orthorhombic Sc3Ir4P4 (Immm) | r2SCAN | average Bader charge of Sc 1.61 e | average Bader charge of Ir -0.65 e | average Bader charge of P -0.56 e
monoclinic ScTiTa2C4 (P2/m) | r2SCAN | V_zz at the Sc nucleus 0.35 ×10²¹ V/m² | asymmetry parameter of the electric field gradient at Sc 0.66 | Sc NQCC (absolute value) 1.87 MHz | highest nuclear quadrupole resonance frequency of scandium 0.382 MHz | V_zz at the Ti nucleus 0.89 ×10²¹ V/m² | asymmetry parameter of the electric field gradient at Ti 0.97